Computed values

crystal; symmetry; case; functional; result
damiaoite (PtIn₂); -; Pd-for-Pt substitution, substituted fraction x = 1/8; r2SCAN; substitution energy 0.4 eV
CaCN2; R-3m; neutral C vacancy, 52-atom cell; LDA; "net spin magnetization integrated over the cell 2 μB; highest spin magnetic moment among all atomic sites 0.316 μB"
ordered AlP₀.₂As₀.₆Sb₀.₂; Imm2; -; PBE; "transverse elastic wave velocity in the polycrystal 3.295 km s⁻¹; θ_D from the mean sound velocity 376.8 K"
YHf2Zr; Pmm2; W substituting for Hf (next to 6 Hf, 2 Y and 4 Zr), 12.5% W; PBEsol; density of electronic states g(E) within roughly 0.4 eV on either side of the Fermi level 1.044 states/eV per atom
ordered Zr₀.₂₅Ti₀.₇₅Si₂; Amm2; neutral Si monovacancy (next to 4 Si and 4 Ti), 36-atom supercell; PBEsol; "mean outward relaxation of the nearest neighbours around the defect -0.025 angstrom; maximum atomic displacement in the host lattice 0.137 angstrom"
PtSeTe; P3̄m1; -; PET-OMAD-S (machine-learned potential); average volume per atom 22 Å^3/atom
ordered In₀.₅Ga₀.₅Se; P3̄m1; -; LDA; incompressibility 30 GPa
TaVO5; P21/m; (010) surface, 7.5 Å film; r2SCAN; E_surf 0.6 J/m2
ordered Ta₀.₅Nb₀.₅C; P6̄m2; S-for-C substitution (next to 3 Nb and 2 Ta), substituted fraction x = 1/16; LDA; density of electronic states g(E) within roughly 0.4 eV on either side of the Fermi level 0.414 states/eV per atom
PbHCl; P6₃/mmc; neutral Cl monovacancy, pure-element reservoirs, 24-atom supercell; PBEsol; defect formation energy 2.9 eV
GeP; C2/m; sheet, 1 layer; r2SCAN+rVV10; electron affinity 3.9 eV
Zn3Cd5S4Se2Te2; Cm; -; PET-MAD-S 1.6 (machine-learned potential); average volume per atom 26 Å^3/atom